HSE06 hybrid DFT run on Al2 W1 Zn1 (space group Fmmm, no. 69) finished: density of states within about 0.4 eV of the Fermi level = 0.057 states/eV per atom
SOGGA run on Ag8 Au1 Cu3 (space group C2/m, no. 12) finished: density of states within about 0.4 eV of the Fermi level = 0.259 states/eV per atom
mBEEF run on Li1 Sc2 (space group P21/m, no. 11) finished: density of states within about 0.4 eV of the Fermi level = 1.250 states/eV per atom
r2SCAN meta-GGA run on Hf2ZrSnSe8 (space group C2/m) finished: density of states within about 0.4 eV of the Fermi level = 0.165 states/eV per atom